gaseous Co(CO)2(NO)(thf), name: dicarbonyl(nitrosyl)(tetrahydrofuran)cobalt
functional: ωB97X-D3(BJ)
Co–C interatomic distance (central atom to ligand): 1.838 Å
Co–N distance: 1.717 Å
Co–O interatomic distance (central atom to ligand): 2.134 Å
θ(C–Co–C): 104 deg
smallest C–Co–N bond angle: 119 deg
maximum C–Co–N valence angle: 120 deg